## La2Pd6Zn (space group P-3m1, #164), (10-10) slab, slab thickness = 9.9 Å
r2SCAN+SOC results
surface formation energy: 1.39 J/m2